Calculated properties

DFT-LDA gives CsRb2Au3SbAs in Cm (remark: doubtful: it includes the strain energy of another functional's geometry) an energy of mixing ΔE_mix (reference states: CsRb2Au3Sb2 and CsRb2Au3As2, both in space group R-3m) of 5.956 meV per atom.